DFT results

non-crystalline In–Ga–Zn oxide with [In]:[Ga]:[Zn] = 1:3:6, O atom (bonded to 1 Ga and 2 Zn; 3.12 Å from the defect) (the lower in coupling of 2 such) at interstitial H (charge -1; as H on metal; nearest metals Zn at 1.7 Å, Zn at 1.7 Å, Zn at 3.1 Å, Zn at 3.1 Å and Zn at 3.3 Å) by HSE06 on r²SCAN geometries (remark: such values missed their lab check; a learned potential made the glass; usually not the lowest form at this charge) -> quadrupole coupling C_Q of ¹⁷O 3.89 MHz
amorphous oxide of In and Zn in the atomic ratio 5:1, O atom (bonded to 3 In and 2 Zn; 3.97 Å from the defect) at two interstitial H from a split H2 (charge 0; as one H on metal and a hydroxyl; the metals nearest to either H are In at 1.8 Å, Zn at 2.3 Å, In at 2.6 Å, In at 2.8 Å and In at 3.2 Å) by r2SCAN meta-GGA (remark: such values missed their lab check; a learned potential made the glass) -> quadrupole coupling C_Q of ¹⁷O 1.82 MHz, field-gradient asymmetry η 0.53
non-crystalline In–Ga–Zn oxide with [In]:[Ga]:[Zn] = 3:2:1, O atom (bonded to 2 In and 1 Ga; 2.78 Å from the defect) at interstitial H (charge +1; as a hydroxyl; nearest metals Zn at 2.4 Å, In at 2.5 Å, Zn at 2.5 Å, Ga at 2.6 Å and Zn at 2.7 Å) by LAK on r²SCAN geometries (remark: such values missed their lab check; a learned potential made the glass) -> quadrupole coupling C_Q of ¹⁷O 4.74 MHz
amorphous oxide of In and Ga in the atomic ratio 2:1, O atom (bonded to 3 In and 1 Ga at 1.88 to 2.42 Å), non-defective cell, melt-quench realization 6 by r2SCAN meta-GGA (remark: such values missed their lab check; a learned potential made the glass) -> quadrupole coupling C_Q of ¹⁷O 2.36 MHz, field-gradient asymmetry η 0.31
non-crystalline In–Ga–Zn oxide with [In]:[Ga]:[Zn] = 1:4:1, O atom (bonded to 3 Ga at 1.86 to 1.88 Å) (the higher in coupling of 2 such), non-defective cell, melt-quench realization 4 by r2SCAN meta-GGA (remark: such values missed their lab check; a learned potential made the glass) -> quadrupole coupling C_Q of ¹⁷O 6.46 MHz, field-gradient asymmetry η 0.10
amorphous In-Ga-Zn oxide (In:Ga:Zn = 2:1:2), O atom (bonded to 2 In, 1 Ga and 1 Zn at 1.91 to 2.30 Å), defect-free, quenched sample 7 by r2SCAN meta-GGA (remark: such values missed their lab check; a learned potential made the glass) -> quadrupole coupling C_Q of ¹⁷O 2.82 MHz, field-gradient asymmetry η 0.04
amorphous Ga2O3, O atom (bonded to 3 Ga; 2.73 Å from the defect) at interstitial H (charge +1; as a hydroxyl; nearest metals Ga at 2.4 Å, Ga at 2.5 Å, Ga at 2.5 Å, Ga at 2.6 Å and Ga at 3.0 Å) by HSE06 on r²SCAN geometries (remark: such values missed their lab check; a learned potential made the glass) -> quadrupole coupling C_Q of ¹⁷O 6.53 MHz
InGaZnO4 in a low-density amorphous state at 5.24 g/cm³, O atom (bonded to 1 In and 2 Ga; 3.67 Å from the defect) at interstitial H (charge +1; as a hydroxyl; nearest metals Ga at 2.4 Å, In at 2.6 Å, Zn at 2.7 Å, Ga at 2.9 Å and Zn at 3.4 Å) by LAK on r²SCAN geometries (remark: such values missed their lab check; a learned potential made the glass) -> quadrupole coupling C_Q of ¹⁷O 5.51 MHz
amorphous In-Ga-Zn oxide (In:Ga:Zn = 1:3:2), O atom (neighbours Ga at 1.84 Å (which has 4 O), Ga at 1.86 Å (4 O), In at 2.24 Å (5 O); 2.74 Å from the defect) at an O vacancy holding one H (charge +1; as H on metal; the missing O was bonded to 2 In and 1 Ga; nearest metals In at 1.9 Å, In at 2.1 Å, Ga at 2.8 Å, Zn at 3.3 Å and Ga at 3.4 Å) by r2SCAN meta-GGA (remark: such values missed their lab check; a learned potential made the glass) -> quadrupole coupling C_Q of ¹⁷O 6.12 MHz, field-gradient asymmetry η 0.38
non-crystalline In–Ga–Zn oxide with [In]:[Ga]:[Zn] = 2:3:1, O atom (bonded to 1 In, 1 Ga and 1 Zn; 2.69 Å from the defect) at interstitial H (charge -1; as a hydroxyl; nearest metals Zn at 2.4 Å, In at 2.5 Å, In at 2.5 Å, Ga at 2.7 Å and Ga at 2.7 Å) by HSE06 on r²SCAN geometries (remark: such values missed their lab check; a learned potential made the glass; metals trap two of the electrons, and in HSE06 such forms are almost never as stable as charge +1) -> quadrupole coupling C_Q of ¹⁷O 3.54 MHz
amorphous oxide of Ga and Zn in the atomic ratio 1:2, O atom (bonded to 1 Ga and 3 Zn; 3.90 Å from the defect) at interstitial H (charge +1; as a hydroxyl; nearest metals Zn at 2.3 Å, Zn at 2.4 Å, Ga at 2.6 Å, Zn at 2.7 Å and Zn at 3.1 Å) by r2SCAN meta-GGA (remark: such values missed their lab check; a learned potential made the glass; includes a lasting rearrangement of the glass; the sign means little, as η is near 1) -> quadrupole coupling C_Q of ¹⁷O -3.05 MHz, field-gradient asymmetry η 0.95
amorphous oxide of In and Ga in the atomic ratio 1:2, O atom (bonded to 2 In and 1 Ga at 1.82 to 2.17 Å), non-defective cell, melt-quench realization 6 by r2SCAN meta-GGA (remark: such values missed their lab check; a learned potential made the glass; the sign means little, as η is near 1) -> quadrupole coupling C_Q of ¹⁷O 4.91 MHz, field-gradient asymmetry η 0.96
amorphous oxide of Ga and Zn in the atomic ratio 5:1, O atom (bonded to 3 Ga at 1.85 to 2.06 Å), non-defective cell, melt-quench realization 5 by HSE06 on r²SCAN geometries (remark: such values missed their lab check; a learned potential made the glass) -> quadrupole coupling C_Q of ¹⁷O 4.99 MHz
amorphous oxide of In and Zn in the atomic ratio 1:2, O atom (bonded to 2 In and 2 Zn; 2.88 Å from the defect) at interstitial H (charge -1; as H on metal; nearest metals Zn at 1.7 Å, Zn at 1.8 Å, In at 2.9 Å, Zn at 3.0 Å and Zn at 3.2 Å) by r2SCAN meta-GGA (remark: such values missed their lab check; a learned potential made the glass; usually not the lowest form at this charge) -> quadrupole coupling C_Q of ¹⁷O 2.64 MHz, field-gradient asymmetry η 0.48
amorphous oxide of Ga and Zn in the atomic ratio 1:1, O atom (bonded to 2 Ga and 1 Zn; 3.21 Å from the defect) at an O vacancy (charge +2; the missing O was bonded to 2 Ga and 1 Zn; nearest metals Ga at 1.8 Å, Zn at 2.5 Å, Ga at 2.6 Å, Ga at 2.7 Å and Ga at 3.4 Å) by HSE06 on r²SCAN geometries (remark: such values missed their lab check; a learned potential made the glass; includes a lasting rearrangement of the glass) -> quadrupole coupling C_Q of ¹⁷O 4.74 MHz
non-crystalline In–Ga–Zn oxide with [In]:[Ga]:[Zn] = 2:1:3, O atom (bonded to 2 In and 1 Ga; to 2 In, 1 Ga and 1 Zn without the defect; 2.74 Å from the defect) at an O vacancy (charge 0; the missing O was bonded to 1 Ga and 2 Zn; nearest metals Ga at 1.4 Å, Zn at 1.5 Å, Zn at 2.1 Å, Zn at 3.1 Å and In at 3.5 Å) by HSE06 on r²SCAN geometries (remark: such values missed their lab check; a learned potential made the glass) -> quadrupole coupling C_Q of ¹⁷O 4.62 MHz
non-crystalline In–Ga–Zn oxide with [In]:[Ga]:[Zn] = 1:1:2, O atom (bonded to 1 In and 2 Zn; 3.62 Å from the defect) at an O vacancy with one H 3.1 Å away (charge -1; as H on metal; the missing O was bonded to 1 In, 1 Ga and 2 Zn; the metals nearest to the vacant site are In at 1.7 Å, In at 2.1 Å, Zn at 2.2 Å, Ga at 2.7 Å and Zn at 3.2 Å) by HSE06 on r²SCAN geometries (remark: such values missed their lab check; a learned potential made the glass; metals trap two of the electrons, and in HSE06 such forms are almost never as stable as charge +1; includes a lasting rearrangement of the glass) -> quadrupole coupling C_Q of ¹⁷O 5.12 MHz
amorphous In-Ga-Zn oxide (In:Ga:Zn = 1:2:1), O atom (bonded to 1 In, 1 Ga and 1 Zn; 3.24 Å from the defect) at an O vacancy (charge +2; the missing O was bonded to 1 In and 2 Ga; nearest metals In at 2.4 Å, Ga at 2.4 Å, Zn at 2.7 Å, Zn at 2.8 Å and Zn at 3.0 Å) by HSE06 on r²SCAN geometries (remark: such values missed their lab check; a learned potential made the glass) -> quadrupole coupling C_Q of ¹⁷O -4.00 MHz
amorphous oxide of In and Ga in the atomic ratio 3:1, O atom (bonded to 3 In and 1 Ga; 2.77 Å from the defect) at an O vacancy holding one H (charge -1; as H on metal; the missing O was bonded to 3 In and 1 Ga; nearest metals In at 2.1 Å, In at 2.2 Å, Ga at 2.5 Å, In at 2.7 Å and In at 3.6 Å) by LAK on r²SCAN geometries (remark: such values missed their lab check; a learned potential made the glass; it may ionize in a larger cell; metals trap two of the electrons, and in HSE06 such forms are almost never as stable as charge +1) -> quadrupole coupling C_Q of ¹⁷O 3.76 MHz
amorphous In-Ga-Zn oxide (In:Ga:Zn = 4:1:1), O atom (bonded to 2 In and 2 Zn; 2.97 Å from the defect) at an O vacancy (charge 0; the missing O was bonded to 3 In and 2 Zn; nearest metals In at 1.5 Å, In at 2.3 Å, In at 2.4 Å, Zn at 2.4 Å and Zn at 2.5 Å) by LAK on r²SCAN geometries (remark: such values missed their lab check; a learned potential made the glass) -> quadrupole coupling C_Q of ¹⁷O -1.37 MHz
amorphous oxide of Ga and Zn in the atomic ratio 1:5, O atom (bonded to 1 Ga and 3 Zn; 3.83 Å from the defect) at interstitial H (charge +1; as a hydroxyl; nearest metals Zn at 2.4 Å, Zn at 2.5 Å, Zn at 2.6 Å, Zn at 2.6 Å and Ga at 2.8 Å) by HSE06 on r²SCAN geometries (remark: such values missed their lab check; a learned potential made the glass) -> quadrupole coupling C_Q of ¹⁷O -2.50 MHz
amorphous In-Zn oxide (In:Zn = 1:5), O atom (bonded to 1 In and 3 Zn; 3.27 Å from the defect) at an O vacancy holding one H (charge -1; as H on metal; the missing O was bonded to 2 In and 1 Zn; nearest metals In at 1.7 Å, Zn at 1.8 Å, In at 2.6 Å, Zn at 2.8 Å and In at 3.0 Å) by r2SCAN meta-GGA (remark: such values missed their lab check; a learned potential made the glass; it may ionize in a larger cell; metals trap two of the electrons, and in HSE06 such forms are almost never as stable as charge +1) -> quadrupole coupling C_Q of ¹⁷O 1.54 MHz, field-gradient asymmetry η 0.42
amorphous In-Ga oxide (In:Ga = 1:1), O atom (bonded to 2 In and 2 Ga; 3.71 Å from the defect) at an O vacancy holding one H (charge -1; as H on metal; the missing O was bonded to 3 In and 1 Ga; nearest metals In at 1.6 Å, Ga at 1.7 Å, In at 2.4 Å, In at 2.4 Å and Ga at 3.6 Å) by HSE06 on r²SCAN geometries (remark: such values missed their lab check; a learned potential made the glass; metals trap two of the electrons, and in HSE06 such forms are almost never as stable as charge +1) -> quadrupole coupling C_Q of ¹⁷O 3.34 MHz
amorphous oxide of In and Ga in the atomic ratio 1:5, O atom (bonded to 3 Ga; 2.96 Å from the defect) at an O vacancy (charge 0; the missing O was bonded to 1 In and 2 Ga; nearest metals Ga at 1.3 Å, Ga at 1.4 Å, In at 2.6 Å, Ga at 3.3 Å and In at 3.7 Å) by HSE06 on r²SCAN geometries (remark: such values missed their lab check; a learned potential made the glass) -> quadrupole coupling C_Q of ¹⁷O 5.80 MHz
amorphous Ga-Zn oxide (Ga:Zn = 2:1), O atom (bonded to 2 Ga and 2 Zn; 3.70 Å from the defect) at interstitial H (charge +1; as a hydroxyl; nearest metals Ga at 2.3 Å, Zn at 2.4 Å, Ga at 2.5 Å, Ga at 2.5 Å and Zn at 2.6 Å) by LAK on r²SCAN geometries (remark: such values missed their lab check; a learned potential made the glass) -> quadrupole coupling C_Q of ¹⁷O 3.39 MHz
non-crystalline In–Ga–Zn oxide with [In]:[Ga]:[Zn] = 3:1:1, O atom (bonded to 2 In and 2 Zn; 3.05 Å from the defect) at interstitial H (charge +1; as a hydroxyl; nearest metals In at 2.4 Å, Zn at 2.5 Å, Zn at 2.6 Å, In at 2.6 Å and In at 2.6 Å) by HSE06 on r²SCAN geometries (remark: such values missed their lab check; a learned potential made the glass; the sign means little, as η is near 1) -> quadrupole coupling C_Q of ¹⁷O -2.50 MHz
amorphous In-Ga-Zn oxide (In:Ga:Zn = 5:1:6), O atom (bonded to 2 In and 2 Zn; 3.45 Å from the defect) at an O vacancy (charge +2; the missing O was bonded to 2 In and 2 Zn; nearest metals In at 2.2 Å, Zn at 2.5 Å, Zn at 2.5 Å, Zn at 2.9 Å and Zn at 3.2 Å) by HSE06 on r²SCAN geometries (remark: such values missed their lab check; a learned potential made the glass; includes a lasting rearrangement of the glass) -> quadrupole coupling C_Q of ¹⁷O 1.83 MHz